Simulation summary

Formula	Symmetry	Case	Functional	Remark	Result
CaMn2As2	P-3m1, No. 164	neutral As vacancy, As-rich	r2SCAN	-	formation energy of the unrelaxed defect 4.25 eV
Fe3Sb4O6F6	R3m, No. 160	-	r2SCAN+U	-	ΔHf -1.98 eV atom⁻¹
BaAg2SnSe4	I222	Sn vacancy, in the growth that favours it most	r2SCAN+rVV10 with HSE06 band edges	-	charge-state 0 formation energy (EF at the VB maximum) 1.23 eV; charge-state -1 formation energy (EF at the VB maximum) 1.26 eV; charge-state -2 formation energy (EF at the VB maximum) 1.39 eV; charge-state -3 formation energy (EF at the VB maximum) 3.12 eV; charge-state -4 formation energy (EF at the VB maximum) 3.59 eV
Cu2AlBSe4	I-4, No. 82	B-on-Al antisite defect, in the growth that favours it most	r2SCAN with HSE06 band edges	-	defect formation energy at mid-gap 0.46 eV
ZnGa2S4	P-42m	Mg on Ga's site	r2SCAN with HSE06 band edges	further charges may be stable	N_unpaired (q = 0) 1; N_unpaired (q = -1) 0.00
beta-zinc oxalate	-	S-on-O substitution, site 4e at 0.2 0.2 0.82, in the growth that favours it most	r2SCAN with HSE06 band edges	further charges may be stable	defect formation energy at mid-gap 1.30 eV
Bi3Al5O12	Ia-3d, No. 230	Si-on-Al substitution, site 24d at 0.38 0 0.25	DD-RSH-CAM	-	(-/+) defect level above the top of the valence band 4.11 eV; (-/+) defect level below the bottom of the conduction band 1.08 eV
La4Zr3O12	P1, No. 1	Zr interstitial, in the growth that favours it most	r2SCAN with HSE06 band edges	-	charge-state +4 formation energy (EF at the VB maximum) -12.82 eV; charge-state +3 formation energy (EF at the VB maximum) -9.19 eV; charge-state +2 formation energy (EF at the VB maximum) -5.27 eV; charge-state +1 formation energy (EF at the VB maximum) -1.30 eV; charge-state 0 formation energy (EF at the VB maximum) 3.18 eV; charge-state -1 formation energy (EF at the VB maximum) 7.81 eV
Sr9Cu2Zn4O14(001) surface	C2/m, No. 12	top layer Zn, then O	r2SCAN	-	mean in-plane tensile surface stress 1.3 N/m
NbO(AsO4)	P4/n, No. 85	interstitial H	r2SCAN with HSE06 band edges	-	(-/+) defect level above the top of the valence band 3.79 eV; (-/+) defect level below the bottom of the conduction band 1.04 eV
ZnCr2Se4	Fd-3m, No. 227	neutral Se vacancy, Se-rich	r2SCAN	-	formation energy of the unrelaxed defect 3.46 eV; total moment difference (final − initial) 2 μB
BaCu(CO3)F2	Pbcm, No. 57	neutral F vacancy, F-rich	r2SCAN	-	defect formation enthalpy ΔHf 4.01 eV